Computed values

DFT-PBEsol predicts that Co2BiO6 in P-31m has an elastic stiffness constant C13 of 87.57 GPa, an elastic stiffness constant C33 of 151.2 GPa, an elastic stiffness constant C44 of 83.83 GPa, a largest local magnetic moment (spin contribution) of 0.533 μ_B, a Hill-averaged Poisson ratio of 0.265 and a vL (polycrystal) of 5.737 km s⁻¹.